Calculated properties

With DFT (r2SCAN), we obtain for LaMnNi2 (R-3m, no. 166) an E_f of -0.25 eV/atom.
Calculations on the 99Ru Mössbauer effect in Sr4Ru6O18F (I23, no. 197) with DFT (r2SCAN) yield a Ru isomer shift δ (vs. Ru metal) of 0.07 mm/s, an electric quadrupole interaction parameter eQV_zz for ruthenium of -0.34 mm/s, a main component Vzz of the EFG tensor at Ru of -4.33 ×10²¹ V/m² and a ruthenium electric field gradient (EFG) asymmetry parameter of 0.15.
Calculations on La2Rh2Pd4B (P4/mmm, no. 123) with DFT (r2SCAN) yield a main component Vzz of the EFG tensor at B of 0.30 ×10²¹ V/m², a boron electric field gradient (EFG) asymmetry parameter of 0.00, a B NQCC (absolute value) of 0.294 MHz and a B NQR frequency ν_NQR (highest line) of 0.147 MHz.
With DFT (r2SCAN), we obtain for Mg2CoRhAs2 (Ibam) (remark: metallic, and in good metals electrons carry most of the heat) a B/G of 1.93, a longitudinal elastic wave velocity (vl) of 5.26 km/s, a transverse sound velocity of 2.91 km/s, an average sound velocity of 3.25 km/s, a θD of 382 K and a minimum phonon thermal conductivity of 0.96 W/(m·K).
With DFT (r2SCAN), we obtain for Sc3Ru2Rh (P4/mmm) a second-order elastic constant C11 of 269 GPa, a second-order elastic constant C12 of 94.3 GPa, a second-order elastic constant C13 of 90.8 GPa, a second-order elastic constant C33 of 270 GPa, a second-order elastic constant C44 of 48.5 GPa and a second-order elastic constant C66 of 47.4 GPa.
Calculations on C13H10N2O3 (P-1, no. 2) with hybrid DFT (HSE06) yield a computed minimum direct energy gap of 2.86 eV and a computed SOC-corrected band gap of 2.76 eV.
Calculations on La2Mg4NiAg (Amm2, no. 38) with DFT (r2SCAN) yield an imaginary part of the dielectric constant due to interband transitions at 3 eV of 8.6 and an imaginary part of the dielectric constant due to interband transitions at 5 eV of 4.2.
Calculations on Na5AgO4 (C2/m) with DFT (r2SCAN) yield a per-atom electron population of the occupied Ag(4d) states of 9.1, an occupied Ag 4d band centre relative to the VBM of -4.02 eV, a per-atom electron population of the occupied O(2p) states of 5.2 and an occupied O 2p band centre relative to the VBM of -1.06 eV.
With DFT (r2SCAN), we obtain for Mg2Ir3P (R-3m, no. 166) a main component Vzz of the EFG tensor at Mg of -1.28 ×10²¹ V/m², a magnesium electric field gradient (EFG) asymmetry parameter of 0.00, a Mg NQCC (absolute value) of 6.18 MHz, a Mg NQR frequency ν_NQR (highest line) of 1.85 MHz, a main component Vzz of the EFG tensor at P of -2.26 ×10²¹ V/m² and a phosphorus electric field gradient (EFG) asymmetry parameter of 0.00.
With DFT (r2SCAN), we obtain for Mg5Ag4Zn2 (P-1) an optical dielectric constant (real part, 633 nm) of -12 and an ε2 at 633 nm of 28.
With r2SCAN+U, we obtain for TaMoO4 (I41md, no. 109) a main component Vzz of the EFG tensor at Ta of -15.9 ×10²¹ V/m², a tantalum electric field gradient (EFG) asymmetry parameter of 0.01, a Ta NQCC (absolute value) of 1220 MHz, a Ta NQR frequency ν_NQR (highest line) of 261 MHz, a main component Vzz of the EFG tensor at Mo of -13.2 ×10²¹ V/m² and a molybdenum electric field gradient (EFG) asymmetry parameter of 0.36.
With r2SCAN+rVV10, we obtain for C7H6CdN4S2 (P21/c, no. 14) an effective mass of holes in a direction inclined at 23° to [101] of 8.6 m_e and a hole effective mass perpendicular to that direction of 13 m_e.
Calculations on Ni4Rh3 (I4/mmm) with DFT (r2SCAN) yield a σ_abs/V for a small spherical nanoparticle in water at λ = 400–700 nm of 10 μm²/μm³ and a σ_abs/V for a small spherical nanoparticle in water at λ = 700–1350 nm of 2.4 μm²/μm³.
Calculations on Mg3CrTa3N8 (R-3m) with DFT (r2SCAN) yield a shortest Cr–N bond length of 2.08 Å, a shortest Ta–N bond length of 2.09 Å and a shortest Mg–N bond length of 2.20 Å.
Calculations on K2Sc2As2O (I4/mmm, no. 139) with r2SCAN shifted to the HSE06 gap yield a long-wavelength refractive index of 3.00, a clamped-ion dielectric permittivity ε(∞) of 8.99, a refractive index at a wavelength of 589 nm of 2.98, a static electronic birefringence of 0.431, a Δn at 589 nm of 0.179 and a direct absorption onset at α = 1 μm⁻¹ of 0.76 eV.
Calculations on CdUO2(TeO3)2 (C2/m, no. 12) with r2SCAN+rVV10 yield a main component Vzz of the EFG tensor at Cd of 12.9 ×10²¹ V/m², a cadmium electric field gradient (EFG) asymmetry parameter of 0.96, a main component Vzz of the EFG tensor at U of 93.2 ×10²¹ V/m², a uranium electric field gradient (EFG) asymmetry parameter of 0.41, a main component Vzz of the EFG tensor at Te of -48.9 ×10²¹ V/m² and a tellurium electric field gradient (EFG) asymmetry parameter of 0.17.
Calculations on CaBr4 (P-1, no. 2) with r2SCAN + spin-orbit coupling yield a spin splitting of the valence band of 0.00 meV, a k-linear spin-splitting coefficient of the valence band of 0.00 eV Å, a magnitude of the conduction-band spin splitting of 0.00 meV and a coefficient α of the linear-in-k spin splitting in the conduction band of 0.00 eV Å.
Calculations on AuAlBi (P4/nmm) with DFT (r2SCAN) yield an imaginary part of the dielectric constant due to interband transitions at 3 eV of 15 and an imaginary part of the dielectric constant due to interband transitions at 5 eV of 3.7.
Calculations on La2Pd2Ga (Immm, no. 71) with DFT (r2SCAN) yield a reflectivity (450 nm) of 42 %, a reflectivity (550 nm) of 55 %, a reflectivity (633 nm) of 57 % and a reflectivity (650 nm) of 57 %.
With DFT (r2SCAN), we obtain for Mg2Pd3Pt (Cmmm, no. 65) a per-atom electron population of the occupied Pd(4d) states of 9.5, an occupied Pd 4d band center relative to the Fermi level of -2.72 eV, a per-atom electron population of the occupied Pt(5d) states of 9.2 and an occupied Pt 5d band center relative to the Fermi level of -2.75 eV.
Calculations on ordered Zr1.5Ti0.5In (Cmmm, no. 65) with DFT (r2SCAN) yield a reflectivity (450 nm) of 49 %, a reflectivity (550 nm) of 55 %, a reflectivity (633 nm) of 58 % and a reflectivity (650 nm) of 58 %.
Calculations on NbNiPt14 (P4/mmm, no. 123) with DFT (r2SCAN) yield a main component Vzz of the EFG tensor at Nb of -1.75 ×10²¹ V/m², a niobium electric field gradient (EFG) asymmetry parameter of 0.00, a Nb NQCC (absolute value) of 13.5 MHz, a Nb NQR frequency ν_NQR (highest line) of 2.25 MHz, a main component Vzz of the EFG tensor at Ni of 8.52 ×10²¹ V/m² and a nickel electric field gradient (EFG) asymmetry parameter of 0.00.
Calculations on La2Ni2Ga3Sn (Cmmm) with DFT (r2SCAN) yield a σ_abs/V for a small spherical nanoparticle in water at λ = 400–700 nm of 19 μm²/μm³ and a σ_abs/V for a small spherical nanoparticle in water at λ = 700–1350 nm of 6.7 μm²/μm³.
Calculations on MnNi4Ir (Cmmm, no. 65) with DFT (r2SCAN) yield a nearest-neighbour Ni–Ni distance of 2.45 Å and a shortest Mn–Ir bond length of 2.55 Å.